Simulation summary

With PET-OMat-S (machine-learned potential), we obtain for SrGa2As2 (P63/mmc, no. 194) (on the lattice of SrGa2P2) a Hill-averaged shear modulus G_H of 41.51 GPa, a Hill-averaged Young's modulus of 105.2 GPa, a C11 of 131.6 GPa, a C12 of 49.75 GPa, a C13 of 48.09 GPa and a C33 of 125.2 GPa.